Computed values

monoclinic C15H10CdO6 (P2/c), N dopant on an O site, 4g position (0.07, 0.16, 0.97), host decomposition products as atomic reservoirs / r²SCAN+rVV10 with HSE06 band edges / formation energy (charge +1, Fermi level at VBM) 3.18 eV / formation energy (charge 0, Fermi level at VBM) 2.63 eV / formation energy (charge -1, Fermi level at VBM) 4.37 eV
monoclinic C6H4Ag2N4 (P21/c) / r²SCAN+rVV10 / bulk interlayer spacing 3.10 angstrom / shortest interlayer contact 2.56 angstrom